| Formula | System | Method | Remark | Result |
|---|---|---|---|---|
| aqueous cleavage of the B-O bond of [B(OH)2(OOH)-OH]⁻ by H2O2 (keeping its O-O bond) | 3 further explicit waters, etchant at 1 mol/L, dissociative path | r2SCAN-D4/SMD//B3LYP-D4 | this method missed its lab check | maximum Gibbs energy rise from the reactants or any minimum to a later transition state at 25 °C 47.5 kJ mol⁻¹; log10 of the Eyring rate constant per bond (s⁻¹) at 25 °C and 1 M etchant 4.5 |
| the aqueous cleavage of the Al-O bond of [Al(OH)3-OSi(OH)3]⁻ (a cluster model of a silicate of Al) by H2O2 (keeping its O-O bond) | 3 further explicit waters, etchant at 1 mol/L, an alternative to the lowest path found, a path on which the metal first binds the new group | LC-ωPBE-D3(BJ)/SMD//B3LYP-D4 | this method missed its lab check; the metal has fewer neighbors than in many solids, so may react far more easily than its film; the metal may hold too few waters; ωB97M-V's barriers on metals are below measured ones; forms with a further bridge, which can be much lower, were left out | maximum Gibbs energy rise from the reactants or any minimum to a later transition state at 25 °C 80.5 kJ mol⁻¹ |
| H₃O⁺-mediated Si–C bond hydrolysis in Si(NH₂)₃–CH₂SiH₃ (SiCN cluster model) in aqueous solution | 3 further explicit waters, etchant at 1 mol/L, associative path | LC-ωPBE-D3(BJ)/SMD//B3LYP-D4 | this method missed its lab check; probably overstates the barrier, as another protonated group would leave first | maximum Gibbs energy rise from the reactants or any minimum to a later transition state at 25 °C 146.9 kJ mol⁻¹; log10 of the Eyring rate constant per bond (s⁻¹) at 25 °C and 1 M etchant -12.9 |
| Si–O bond cleavage in SiH(OSiH₃)₂–OSiH₃ (HSQ cluster model) by OH⁻ in aqueous solution | 3 further explicit waters, etchant at 1 mol/L, associative path | ωB97M-V/C-PCM//B3LYP-D4 | this method missed its lab check | maximum Gibbs energy rise from the reactants or any minimum to a later transition state at 25 °C 39.7 kJ mol⁻¹; log10 of the Eyring rate constant per bond (s⁻¹) at 25 °C and 1 M etchant 5.8 |
| aqueous cleavage of the Si-N bond of SiF-NH at a corner of the cage Si4(NH)6, whose other corners bear H (a cluster model of silicon nitride) by water | 3 further explicit waters, in pure water, an alternative to the lowest path found, associative path | ωB97M-V/SMD//B3LYP-D4 | this method missed its lab check; ωB97M-V's Si-N barriers are far below those from measured etch rates | maximum Gibbs energy rise from the reactants or any minimum to a later transition state at 25 °C 80.2 kJ mol⁻¹ |
| aqueous-phase H₂O₂ oxidation of the Si-Si bond in Si(OH)₂-Si on a silicon (100) surface modeled by an edge of a ten-atom silicon cage with H termination | 3 further explicit waters, etchant at 1 mol/L, an alternative to the lowest path found, multistep oxidation | ωB97M-V/C-PCM//B3LYP-D4 | this method missed its lab check | maximum Gibbs energy rise from the reactants or any minimum to a later transition state at 25 °C 92.1 kJ mol⁻¹ |
| aqueous oxidation of the Si-Si bond of Si(SiH3)(NH2)(OH)-SiH3 (a cluster model of silicon with nitrogen) by peracetic acid | 3 further explicit waters, etchant at 1 mol/L, multistep oxidation | LC-ωPBE-D3(BJ)/SMD//B3LYP-D4 | this method missed its lab check | maximum Gibbs energy rise from the reactants or any minimum to a later transition state at 25 °C 53.3 kJ mol⁻¹; log10 of the Eyring rate constant per bond (s⁻¹) at 25 °C and 1 M etchant 3.5 |
| OH⁻-induced splitting of In(OH)₂(H₂O)-PH₂ (InP model cluster) at its In–P bond under aqueous conditions | 3 further explicit waters, etchant at 1 mol/L, an alternative to the lowest path found, hydrolysis | LC-ωPBE-D3(BJ)/SMD//B3LYP-D4 | this method missed its lab check; the metal has fewer neighbors than in many solids, so may react far more easily than its film; the metal may hold too few waters; ωB97M-V's barriers on metals are below measured ones | maximum Gibbs energy rise from the reactants or any minimum to a later transition state at 25 °C 103.1 kJ mol⁻¹ |
| the aqueous cleavage of the Si-N bond of Si(NH2)2(OH)-NHSiH3 (a cluster model of silicon nitride) by acid hydrolysis with H3O⁺ | 3 further explicit waters, etchant at 1 mol/L, associative path | LC-ωPBE-D3(BJ)/SMD//B3LYP-D4 | this method missed its lab check; probably overstates the barrier, as another protonated group would leave first; ωB97M-V's Si-N barriers are far below those from measured etch rates | maximum Gibbs energy rise from the reactants or any minimum to a later transition state at 25 °C 51.7 kJ mol⁻¹; log10 of the Eyring rate constant per bond (s⁻¹) at 25 °C and 1 M etchant 3.7 |
| aqueous cleavage of the Si-N bond of Si(NH2)3-NH2 (a cluster model of silicon nitride) by water (helped by acetic acid) | 3 further explicit waters, etchant at 1 mol/L, associative path | LC-ωPBE-D3(BJ)/SMD//B3LYP-D4 | this method missed its lab check; ωB97M-V's Si-N barriers are far below those from measured etch rates | maximum Gibbs energy rise from the reactants or any minimum to a later transition state at 25 °C 43.9 kJ mol⁻¹; log10 of the Eyring rate constant per bond (s⁻¹) at 25 °C and 1 M etchant 5.1 |
| aqueous-phase scission of the titanium–oxygen bond in Ti(OH)₃-OTi(OH)₃ (a molecular model for TiO₂) by HBr | 3 further explicit waters, etchant at 1 mol/L, its parts already together, a path on which the metal first binds the new group | PBE0-D3(BJ)/SMD//B3LYP-D4 | this method missed its lab check; the metal has fewer neighbors than in many solids, so may react far more easily than its film; the metal may hold too few waters; ωB97M-V's barriers on metals are below measured ones; forms with a further bridge, which can be much lower, were left out | maximum Gibbs energy rise from the reactants or any minimum to a later transition state at 25 °C 57.2 kJ mol⁻¹; log10(k_Eyring/s⁻¹) per bond at 25 °C with 1 mol/L pre-associated etchant 2.8 |
| Si-N cleavage reaction in silicon nitride wet etching by aqueous HF₂⁻ (model cluster Si(NH₂)₃-NHSi(OH)₃) | 3 further explicit waters, etchant at 1 mol/L, associative path | LC-ωPBE-D3(BJ)/SMD//B3LYP-D4 | this method missed its lab check; probably overstates the barrier, as another protonated group would leave first; ωB97M-V's Si-N barriers are far below those from measured etch rates | maximum Gibbs energy rise from the reactants or any minimum to a later transition state at 25 °C 46.7 kJ mol⁻¹; log10 of the Eyring rate constant per bond (s⁻¹) at 25 °C and 1 M etchant 4.6 |
| splitting of Si(CH₃)(OH)₂–OSiH₃ (a cluster mimicking low-k organosilica) at the Si–O bond by H₃PO₄ under aqueous conditions | 3 further explicit waters, etchant at 1 mol/L, an alternative to the lowest path found, associative path | LC-ωPBE-D3(BJ)/SMD//B3LYP-D4 | this method missed its lab check; a structure keeps a stray imaginary mode | maximum Gibbs energy rise from the reactants or any minimum to a later transition state at 25 °C 88.8 kJ mol⁻¹ |
| the aqueous cleavage of the Si-O bond of Si(CH3)(OH)2-OH (a cluster model of a low-k organosilicate) by HF with H3O⁺ | 3 further explicit waters, etchant at 1 mol/L, its parts already together, an alternative to the lowest path found, associative path | DLPNO-CCSD(T)/CBS//B3LYP-D4 plus ωB97M-V/SMD solvation | this method missed its lab check | maximum Gibbs energy rise from the reactants or any minimum to a later transition state at 25 °C 75.1 kJ mol⁻¹ |
| breaking of the germanium-germanium bond in Ge(GeH₃)(OH)₂-GeH₃ (a molecular model of germanium) by the HF₂⁻ ion in water | 3 further explicit waters, etchant at 1 mol/L, associative path | ωB97M-V/SMD//B3LYP-D4 | this method missed its lab check; a lower path may exist; ωB97M-V's barriers for Ge and SiGe are far above those from measured etch rates | maximum Gibbs energy rise from the reactants or any minimum to a later transition state at 25 °C 130.8 kJ mol⁻¹; log10 of the Eyring rate constant per bond (s⁻¹) at 25 °C and 1 M etchant -10.1; log10 k_Eyring (second order, per bond, k in L mol⁻¹ s⁻¹, dilute limit, 25 °C) -10.1 |
| silicon nitride wet-etch step in which H2O cleaves the Si-N bond of the model cluster Si(NH₂)₂(OH)-NH₂ in aqueous solution | 3 further explicit waters, in pure water, an alternative to the lowest path found, associative path | PBE0-D3(BJ)/SMD//B3LYP-D4 | this method missed its lab check; ωB97M-V's Si-N barriers are far below those from measured etch rates | maximum Gibbs energy rise from the reactants or any minimum to a later transition state at 25 °C 53.5 kJ mol⁻¹ |